First-principles data

crystal & space group & functional & result & measured \\
\hline
AuAgNa$_2$S$_2$ & C2/c, no. 15 & PBEsol & crystal density 5.11 g/cm^3 & - \\
SbAsF$_6$ & Pm, no. 6 & r2SCAN+D4 & crystal density 3.99 g/cm^3; energy above the convex hull of competing phases 9 meV per atom & - \\
YbCrTeO6 & P2_12_12 & r2SCAN+U & crystal density 7.04 g/cm^3 & - \\
rock-salt HfB & - & PBE & crystal density 11.13 g/cm^3; energy above the convex hull of competing phases 339 meV per atom; atomisation energy per atom 6.75 eV/atom; D(E$_F$) 0.54 per eV per atom & density = 12.8 g/cm³ (cubic B1, theoretical, from lattice) \\
Fe3AlO6 & Pna21 & r2SCAN & crystal density 4.71 g/cm^3; energy above the convex hull of competing phases 41 meV per atom; atomisation energy per atom 5.51 eV/atom & - \\
Sn$_3$PbPd$_2$ & Fmm2, no. 42 & PBEsol & crystal density 10.13 g/cm^3; D(E$_F$) 0.46 per eV per atom & - \\
Pb$_7$As$_6$O$_{21}$Cl$_2$ & P6$_3$/m, no. 176 & r2SCAN+rVV10 & crystal density 5.88 g/cm^3; energy above the convex hull of competing phases 96 meV per atom; atomisation energy per atom 4.24 eV/atom & - \\
NbB$_2$ & I4$_1$/amd, no. 141 & PBE & crystal density 6.84 g/cm^3; energy above the convex hull of competing phases 17 meV per atom; atomisation energy per atom 7.21 eV/atom; D(E$_F$) 0.35 per eV per atom & NbB2 (P6/mmm): cohesive energy = 480.3 kcal/mol (derived from the formation enthalpy); NbB2 (ε, hexagonal, P6/mmm): density = 7 g/cm³ (theoretical density) \\